Computed values

r²SCAN + spin-orbit coupling run on silver subfluoride (Ag₂F) in P3̄m1, geometry optimized at the r²SCAN level finished: (ρ₀λ)_a, constant mean free path = 17.0 ×10⁻¹⁶ Ω m², c-axis ρ₀λ figure of merit in the constant-mean-free-path approximation = 100 ×10⁻¹⁶ Ω m², resistivity scaling figure of merit ρλ (constant-λ approximation, from orientation-averaged σ) = 23.5 ×10⁻¹⁶ Ω m²